{"compound": "bare a-InGaZnO4", "system": "C atom (bonded to H, 2 C and Pt, and to Zn of the surface) of intact adsorbed Pt(MeCp)Me3, coverage 0.86 per nm²", "method": "r2SCAN+rVV10", "remark": "one small patch, and a learned potential made the glass", "carbon–hydrogen bond length [Å]": 1.09, "length of the shortest carbon–carbon bond [Å]": 1.44, "longest C-C bond distance [Å]": 1.45, "carbon–platinum bond length [Å]": 2.38, "length of the C-Zn bond to the substrate [Å]": 2.25, "height above the topmost non-hydrogen atom of the adsorbate-free surface [Å]": 0.6}
{"compound": "alpha-quartz SiO2", "space_group": "P3221", "system": "Ge on Si's site next to P on Si's site, charge 0, spin 1/2, about C1 symmetry, nucleus: P with 4 O at 1.49 to 1.55 Å, part of the defect, 3.17 Å from the atom with the most spin", "method": "r2SCAN on HSE06 geometries", "remark": "this charge is never the stable one", "local spin population from Voronoi analysis [electrons]": 0.009}
{"compound": "a single Cu adatom on one layer of pseudomorphic Au on Ru(0001)", "method": "transition-state theory on r2SCAN+rVV10", "remark": "not checked against measurements; the added element's arrangement is assumed", "k_hop per path along the easiest direction (T = 25 °C) [s⁻¹]": 5.7e+10}
{"compound": "regular network Zn-O bond near the interface of a-InGaZnO4 with an a-HfO2 overlayer", "system": "0.4 Å into the amorphous HfO2 from interface 1, total charge 0, reaction: among the atoms of Zn-O + HF, a step that breaks Ga-O, Ga-O, Zn-O, Zn-O, O-H, Hf-O and Hf-O and forms Zn-O, O-H and Hf-O", "method": "HSE06", "remark": "one path at one site in one model; a more direct path may be much lower; more than one step, with one saddle converged; not checked against measurements", "Ea,fwd [eV]": 1.97, "reverse energy barrier [eV]": 2.23}
{"compound": "monoclinic HfO2", "space_group": "P21/c, monoclinic", "system": "substitutional P impurity at the O site, charge +2, spin 1/2, on the O site with 3 Hf at a mean 2.08 Å, about C1 symmetry, nucleus: O with 3 Hf at 2.03 to 2.14 Å, 2.66 Å from the atom with the most spin", "method": "DD-PBE0 on HSE06 geometries", "remark": "this charge is never the stable one", "isotropic ¹⁷O hyperfine constant A_iso [MHz]": -12.6, "b(¹⁷O) in A∥ = a + 2b [MHz]": -6.01, "¹⁷O quadrupolar coupling constant CQ [MHz]": -0.77, "local spin population from Voronoi analysis [electrons]": 0.038}
{"compound": "Si", "system": "C-Au pair (C_Si–Au_Si), charge -1, spin 1, about C3v symmetry, nucleus: Si with 4 Si at 2.36 Å, 6.22 Å from the atom with the most spin, mean of 3 alike", "method": "HSE06", "local spin population from Voronoi analysis [electrons]": 0.017, "s-projected spin magnetization within the atom's PAW sphere [electrons]": 0.002, "p contribution to the site's PAW-sphere spin magnetisation [electrons]": 0.007}